| crystal | symmetry | case | method | result |
|---|---|---|---|---|
| Mo3SnS7Te | P3m1 | +1% uniaxial strain along [1-100] | r2SCAN+D3(BJ) | min. optical phonon freq. at Γ (imag. as negative) 15.64 cm-1 |
| intermetallic ScPdAuSn | F-43m | - | PBEsol | min. optical phonon freq. at Γ (imag. as negative) 70.80 cm-1 |
| thallium gallium aluminum arsenide TlGa2AlAs4 | I-42m | - | PET-OMAD-S (machine-learned potential) | min. optical phonon freq. at Γ (imag. as negative) 45.95 cm-1 |
| Mg2Cd3S4Se | Imm2 | +0.75% biaxial strain in the (001) plane | r2SCAN | min. optical phonon freq. at Γ (imag. as negative) 41.94 cm-1; mean electronic dielectric constant ε∞ 4.839; zero-frequency electronic refractive index (directional average) 2.200 |